Simulation summary

Within DFT-PBEsol, the (010) facet of In$_2$Cu$_2$Sb (C2/m, monoclinic) (film thickness 11.5 Å) is found to have an E$_{vac}$ − E$_F$ of 4.42 eV.
A neutral neptunium-site vacancy in NpSi$_2$ (C2/c, monoclinic) (in the silicon-rich limit, using a cell of 24 atoms) was studied in DFT-r2SCAN (remark: doubtful: it includes the strain energy of another functional's geometry), where its defect formation enthalpy ΔH$_f$ equals 1.94 eV.
Within vdW-DF2, AlBa$_2$ (C2/m, monoclinic) is found to have an electronic density of states near the Fermi level (within about 0.2 eV) of 1.425 states/eV per atom.
PdCuAu3 (Cm) was studied in DFT-PBEsol, where its average volume per atom equals 15.7 Å3/atom.
The (110) facet of Zr$_3$HfCN$_3$ (P4mm, tetragonal) (film thickness 6.9 Å) was studied in DFT-PBEsol, where its E$_{vac}$ − E$_F$ equals 2.54 eV.
AlInTe$_3$ (Cc, monoclinic) was studied in r2SCAN+D3(BJ)-ATM (remark: doubtful), where its reciprocal of the direction-averaged inverse hole effective mass equals 0.431 mₑ.
Within DFT-r2SCAN, the (010) facet of Au$_2$RhBa$_5$ (Pbam, orthorhombic) (film thickness 13.4 Å) (remark: doubtful: the cells may differ in a second way, such as a distortion that only some of them made, so their differences needn't come from the stated change) is found to have a surface formation energy of 0.25 J/m2.
Within DFT-HSE06, the (110) facet of ZnCuNiRh (F-43m, cubic) (film thickness 10.2 Å) (remark: doubtful: the cells may be in different spin or electronic states, so their differences needn't come from the stated change) is found to have an electronic density of states near the Fermi level (within about 0.2 eV) of 0.584 states/eV per atom.
The (100) facet of ZnIr$_3$ (Imm2, orthorhombic) (film thickness 8.2 Å) was studied in DFT (LDA) (remark: doubtful: it includes the strain energy of another functional's geometry), where its surface formation energy equals 3.49 J/m2.
Within DFT (LDA), a neutral sulfur-site vacancy (site 5 of 5) in Sn$_2$Pb$_5$S$_5$Se$_2$ (Cm, monoclinic) (42-atom host supercell, chemical potentials taken from the elemental phases) (remark: doubtful: it includes the strain energy of another functional's geometry) is found to have a defect formation enthalpy ΔH$_f$ of 2.46 eV.
A freestanding sheet of h-BN (P6$_3$/mmc, hexagonal) (number of layers: 1) was studied in HSEsol, where its calculated energy gap equals 5.71 eV. Experiment gives BN (hexagonal, P63/mmc) a band gap of 5.9 eV (monolayer, 298 K, approximate value).
Within MEAM (force field), Cu$_4$Pd$_5$ (I4/mmm, tetragonal) is found to have a modulus of rigidity (Hill average) of 47.73 GPa, an E$_{VRH}$ of 131.3 GPa, a second-order elastic constant C$_{11}$ of 245.6 GPa, a second-order elastic constant C$_{12}$ of 140.6 GPa, a second-order elastic constant C$_{13}$ of 157.8 GPa and a second-order elastic constant C$_{33}$ of 187.4 GPa.
Within DFT-r2SCAN, cadmium substituting for silver (site 2 of 2) in SnHgLa$_4$Ag$_2$ (Pmmm, orthorhombic) (doped with 12.5% cadmium) is found to have a lattice parameter a of 3.824 angstrom, a b of 7.756 angstrom, a c of 7.881 angstrom, an average nearest-neighbor distance at the 8-coordinate dopant site of 3.384 angstrom and a change in average atomic volume of 0.587 %.
Within DFT-r2SCAN, AgPdZr (P6$_3$/mmc, hexagonal) is found to have an electronic density of states near the Fermi level (within about 0.4 eV) of 0.674 states/eV per atom.
A freestanding sheet of HfSeHBr (R3m, rhombohedral) (layer count 3) was studied in HISS+SOC, where its calculated energy gap equals 0.42 eV.
A neutral sulfur-site vacancy (site 2 of 3) in Mo$_3$TaS$_6$Se$_2$ (P-6m2, hexagonal) (48 atoms/cell) was studied in r2SCAN+D3(BJ), where its mean radial shift ⟨Δr⟩ of the defect's first neighbours (negative if inward) equals -0.020 angstrom and its maximum change in position of a host atom equals 0.068 angstrom.
The (110) facet of AlPdCoSc (F-43m, cubic) (film thickness 8.7 Å) was studied in DFT-PBEsol, where its electronic density of states near the Fermi level (within about 0.2 eV) equals 0.636 states/eV per atom and its highest spin moment of any atom equals 0.055 Bohr magnetons.
The (11-20) surface of Sc4C2F (R-3m) (8.2 Å film) was studied in HISS (remark: doubtful: it includes the strain energy of another functional's geometry), where its surface formation energy equals 1.78 J/m2.
A neutral Ga vacancy (site 3 of 3) in Sc2RhGa8 (Cmmm) (33-atom cell, from the pure elements) was studied in DFT-PBEsol, where its defect formation enthalpy ΔH$_f$ equals 1.38 eV.
Within DFT-HSE06, neutral aluminum on the chromium site in AlCrTiC (P-6m2, hexagonal) (32 atoms/cell) is found to have an electronic density of states near the Fermi level (within about 0.4 eV) of 0.236 states/eV per atom, an electron spin polarization in an energy window around E$_F$ of -4.33 %, a total spin moment m$_s$ of the cell of 12 Bohr magnetons and a highest spin moment of any atom of 2.050 Bohr magnetons.
A thin film exposing the (110) face of Ga$_3$RhSc$_4$ (slab thickness of about 9 Å) was studied in HSE12s, where its calculated energy gap equals 0.00 eV.
AuCsSe$_2$S (C2/c, monoclinic) was studied in DFT-HSE06, where its lattice parameter a equals 6.562 angstrom, its b equals 14.08 angstrom and its c equals 7.877 angstrom.
Within PET-OMat-S (machine-learned potential), titanium substituting for aluminum (site 3 of 7) in Al$_7$GaSb$_8$ (P3m1, trigonal) (1 of 21 replaced) is found to have a substitution energy E$_{sub}$ of 1.02 eV.
Within DFT-HSE06, indium substituting for vanadium in tetragonal scheelite VBiO$_4$ (I4$_1$/a, tetragonal) (1 of 4 replaced) is found to have a c of 11.76 angstrom, an average nearest-neighbor distance at the 4-coordinate dopant site of 2.122 angstrom and a change in average atomic volume of 2.732 %.
The (110) facet of Ir$_2$RhTe$_6$ (C2/m, monoclinic) (film thickness 7.9 Å) was studied in r2SCAN+D3(BJ), where its E$_{vac}$ − E$_F$ equals 5.07 eV.
Copper substituting for platinum in PtZrSi (P6$_3$mc, hexagonal) (1 of 12 replaced) was studied in DFT-r2SCAN, where its electronic density of states near the Fermi level (within about 0.4 eV) equals 0.279 states/eV per atom.
Co$_2$Fe$_8$Si (C2/m, monoclinic) was studied in DFT-PBEsol, where its electronic density of states near the Fermi level (within about 0.4 eV) equals 0.865 states/eV per atom, its electron spin polarization in an energy window around E$_F$ equals -6.31 %, its modulus of rigidity (Hill average) equals 101.9 GPa, its E$_{VRH}$ equals 263.6 GPa, its highest spin moment of any atom equals 2.488 Bohr magnetons and its polycrystalline Poisson's ratio ν (Hill average) equals 0.294.
Within r2SCAN+SOC, Pt$_5$S$_4$ (P2$_1$/c, monoclinic) is found to have an electronic density of states near the Fermi level (within about 0.4 eV) of 0.289 states/eV per atom.
Within MACE-MPA-0 (machine-learned potential), Fe7PtNi6 (P4/mmm) is found to have a modulus of rigidity (Hill average) of 81.69 GPa, an E$_{VRH}$ of 212.6 GPa, a second-order elastic constant C$_{11}$ of 309.3 GPa, a second-order elastic constant C$_{12}$ of 69.99 GPa, a second-order elastic constant C$_{13}$ of 144.2 GPa and a second-order elastic constant C$_{33}$ of 272.1 GPa.
The (110) facet of RuWTaTi (P4mm, tetragonal) (film thickness 13.3 Å) was studied in DFT-r2SCAN, where its calculated energy gap equals 0.00 eV.
Within DFT-HSE06, the (11-20) facet of Ru$_3$Cr (P-6m2, hexagonal) (film thickness 5.3 Å) (remark: doubtful: it includes the strain energy of another functional's geometry) is found to have a surface formation energy of 3.12 J/m2.
Within SCAN+rVV10, mercury substituting for thallium (site 1 of 2) in InTl$_2$RbBr$_4$ (P2/m, monoclinic) (1 of 8 replaced) (remark: doubtful: a missing or small moment may come from starting with too little spin, or none) is found to have a calculated largest eigenvalue gap in the neighborhood of the Fermi level of 1.391 eV and a calculated energy gap between occupied and unoccupied states of 0.000 eV.